Crystal	Symmetry	System	Method	Remark	Surface energy σ [J m⁻²]
tetragonal CsAuBr3(100) slab	-	film thickness 4.0 Å	revTPSS	doubtful: it includes the strain energy of another functional's geometry	0.09
Al2CO	P-6m2	(11-20) surface, 10.4 Å film	MACE-MPA-0 (machine-learned potential)	-	1.25
S4 Sn1 Ti1	Imma	(110) surface plane, 10.0 Å thick	LDA	doubtful: it includes the strain energy of another functional's geometry	0.42
As2 Ba1 Co1 Ni1	I-4m2	(100) surface plane, 5.9 Å thick	GGA-PBEsol	-	0.95